Simulation summary

DFT-r2SCAN gives amorphous SiO$_2$/HfO$_2$ with a mixed-oxide dipole layer (50% Ac, 50% Ga) (remark: a learned potential made the glass) a V$_t$ shift of -0.332 V, an increase in total thickness (Δd) of 2.71 angstrom and an energy per cation relative to the crystalline oxide of -0.314 eV. DFT-r2SCAN gives amorphous SiO2/HfO2 with an oxide layer of 75% Ta and 25% Gd (remark: a learned potential made the glass) a V$_t$ shift of -0.200 V, an increase in total thickness (Δd) of 3.15 angstrom and an energy per cation relative to the crystalline oxide of 0.027 eV. DFT-r2SCAN predicts that amorphous SiO$_2$/HfO$_2$ with a mixed-oxide dipole layer (50% B, 50% Pb) (remark: a learned potential made the glass) has a V$_t$ shift of -0.707 V, an increase in total thickness (Δd) of 2.65 angstrom and an energy per cation relative to the crystalline oxide of -0.328 eV. DFT-r2SCAN predicts that amorphous SiO2/HfO2 with an oxide layer of 75% Ra and 25% Zr (remark: a learned potential made the glass) has a V$_t$ shift of -0.770 V, an increase in total thickness (Δd) of 3.45 angstrom and an energy per cation relative to the crystalline oxide of -0.971 eV. DFT-r2SCAN gives amorphous SiO$_2$/HfO$_2$ with a mixed-oxide dipole layer (75% La, 25% Ta) (remark: a learned potential made the glass) a V$_t$ shift of -0.519 V, an increase in total thickness (Δd) of 3.04 angstrom and an energy per cation relative to the crystalline oxide of -0.442 eV. DFT-r2SCAN predicts that amorphous SiO$_2$/HfO$_2$ with a mixed-oxide dipole layer (50% Sr, 50% Ta) (remark: a learned potential made the glass) has a V$_t$ shift of -0.627 V, an increase in total thickness (Δd) of 2.93 angstrom and an energy per cation relative to the crystalline oxide of -0.667 eV. DFT-r2SCAN predicts that amorphous SiO$_2$/HfO$_2$ with a mixed-oxide dipole layer (75% Al, 25% Sr) (remark: a learned potential made the glass) has a V$_t$ shift of -0.218 V, an increase in total thickness (Δd) of 2.09 angstrom and an energy per cation relative to the crystalline oxide of -0.109 eV. DFT-r2SCAN gives amorphous SiO$_2$/HfO$_2$ with a mixed-oxide dipole layer (50% Al, 50% Lu) (remark: a learned potential made the glass) a V$_t$ shift of -0.135 V, an increase in total thickness (Δd) of 2.16 angstrom and an energy per cation relative to the crystalline oxide of 0.262 eV. DFT-r2SCAN gives amorphous SiO2/HfO2 with an oxide layer of 75% B and 25% Sr (remark: a learned potential made the glass) a V$_t$ shift of -0.600 V, an increase in total thickness (Δd) of 2.27 angstrom and an energy per cation relative to the crystalline oxide of -0.328 eV. DFT-r2SCAN predicts that amorphous SiO$_2$/HfO$_2$ with a mixed-oxide dipole layer (75% Ta, 25% Rb) (remark: a learned potential made the glass) has a V$_t$ shift of -0.812 V, an increase in total thickness (Δd) of 3.21 angstrom and an energy per cation relative to the crystalline oxide of -0.549 eV. DFT-r2SCAN predicts that amorphous SiO2/HfO2 with an oxide layer of 75% Gd and 25% Nb (remark: a learned potential made the glass) has a V$_t$ shift of -0.262 V, an increase in total thickness (Δd) of 2.78 angstrom and an energy per cation relative to the crystalline oxide of -0.185 eV. DFT-r2SCAN predicts that amorphous SiO$_2$/HfO$_2$ with a mixed-oxide dipole layer (75% U, 25% B) (remark: a learned potential made the glass) has a V$_t$ shift of -0.336 V, an increase in total thickness (Δd) of 3.64 angstrom and an energy per cation relative to the crystalline oxide of 0.302 eV. DFT-r2SCAN predicts that amorphous SiO2/HfO2 with an oxide layer of 50% Ba and 50% Pa (remark: a learned potential made the glass) has a V$_t$ shift of -0.665 V, an increase in total thickness (Δd) of 3.21 angstrom and an energy per cation relative to the crystalline oxide of -0.834 eV. DFT-r2SCAN gives amorphous SiO$_2$/HfO$_2$ with a mixed-oxide dipole layer (50% Sc, 50% V) (remark: a learned potential made the glass) a V$_t$ shift of -0.174 V, an increase in total thickness (Δd) of 2.91 angstrom and an energy per cation relative to the crystalline oxide of -0.008 eV. DFT-r2SCAN predicts that amorphous SiO2/HfO2 with an oxide layer of 75% Te and 25% Ti (remark: a learned potential made the glass) has a V$_t$ shift of -0.784 V, an increase in total thickness (Δd) of 3.37 angstrom and an energy per cation relative to the crystalline oxide of -0.174 eV. DFT-r2SCAN gives amorphous SiO$_2$/HfO$_2$ with a mixed-oxide dipole layer (75% Nd, 25% W) (remark: a learned potential made the glass) a V$_t$ shift of -0.335 V, an increase in total thickness (Δd) of 3.12 angstrom and an energy per cation relative to the crystalline oxide of -0.352 eV.